{"formula": "OsIr2(031)", "sg": "Immm", "xc": "r2SCAN+rVV10", "specific surface energy [J/m^2]": 3.2}
{"formula": "Ti13Nb3As12", "sg": "R3", "xc": "DFT-r2SCAN", "remark": "the magnetic order is undecided", "total magnetic moment per atom [μB per atom]": 0.0}